Calculated properties

[PBEsol] Zn2AgLu (Fm-3m, no. 225): lowest zone-center optical phonon frequency (negative if imaginary) = 106.5 cm^-1
[EAM (force field)] Al2CuMo (P4/mmm, no. 123) (remark: doubtful: it relaxed to a cell whose proportions differ from the given one's by over 8%): elastic constant C11 = 93.58 GPa, elastic constant C12 = 96.76 GPa, elastic constant C13 = 66.99 GPa, elastic constant C33 = 98.22 GPa, elastic constant C44 = 40.46 GPa
[HSE06] NbKF6 (Fm-3m, no. 225): enthalpy of formation = -3.32 eV atom⁻¹
[r²SCAN] Ti2Ag (I4/mmm), -1% uniaxial strain along [100]: calculated bandgap = 0.00 eV